Calculated properties

1. tetragonal MgLi₂SnTe₄ (#82): SevenNet-l3i5 (machine-learned potential) bulk modulus B0 26 GPa
2. cubic ScAgCuCd (#216): DFT (PBEsol) bulk modulus B0 102 GPa
3. MgZrIrTl (F-43m): DFT (LDA) bulk modulus B0 148 GPa
4. TaPd (P4/mmm): hybrid DFT (HSE06) bulk modulus B0 222 GPa
5. orthorhombic Hf₃NbCN₃ (#71): PET-MAD-S 1.6 (machine-learned potential) bulk modulus B0 226 GPa
6. Pb4SnS5 (C2/m): DFT (PBEsol) bulk modulus B0 59 GPa
7. tetragonal YZrZnCd (#139): PET-MAD-S 1.6 (machine-learned potential) bulk modulus B0 74 GPa
8. Ba4Po3Te (Pm-3m): optPBE-vdW bulk modulus B0 27 GPa
9. tetragonal CaLaYZn (#139): PET-OMat-S (machine-learned potential) bulk modulus B0 29 GPa
10. monoclinic BaAgBr₃ (#12): PET-OMat-S (machine-learned potential) bulk modulus B0 20 GPa
11. cubic Ba₃SiO₅ (#215): rigid-ion Morse (force field) bulk modulus B0 60 GPa
12. monoclinic Ta₃NbAs₄S₄ (#6): DFT (PBEsol) bulk modulus B0 140 GPa